Simulation summary

Formula; Space group; Method; Second-order elastic constant C44 [GPa]; Second-order elastic constant C55 [GPa]; Second-order elastic constant C66 [GPa]; Second-order elastic constant C15 [GPa]; Second-order elastic constant C25 [GPa]; Second-order elastic constant C35 [GPa]
VSbP2O8; P2_1/m; r²SCAN+U; 48.8; 26.0; 25.2; -17.9; 22.4; -22.8
C2H6MnO6; P2_1/c; r²SCAN+U+rVV10; 13.8; 12.5; 14.0; -7.2; -3.0; 0.1